DFT results

CaF2 in Fm-3m, on the lattice of CdF2 by DFT-HSE06 -> calculated band gap 9.60 eV [measured: unstrained CaF2 (Fm-3m): band gap = 12.0 eV (298 K)]
triclinic K3LuBrCl5 in P1 by PET-MAD-S 1.6 (machine-learned potential) -> volume 32.6 Å³/atom
CdPbS2 in P4/mmm by DFT-HSE06 -> lowest optical phonon at the zone centre (negative if imaginary) -32.74 cm⁻¹
rhombohedral In2Ga3P3Bi2 in R3m by PET-MAD-S 1.6 (machine-learned potential) -> formation energy -0.17 eV/atom
tetragonal ordered Hf1.5Zr1.5Rh2Cu in I4/mmm by DFT-HSE06 -> volume 17.3 Å³/atom
B11 TiAg by HISS -> lowest optical phonon at the zone centre (negative if imaginary) 90.70 cm⁻¹
orthorhombic ordered In0.5Al0.5P0.5Sb0.5 in Pmm2, 1 GPa by PET-MAD-S 1.6 (machine-learned potential) -> volume 26.8 Å³/atom
monoclinic Sb3GaSe3STe2 in Cm by PET-OMAD-S+D3(BJ) (machine-learned potential) -> formation energy -0.25 eV/atom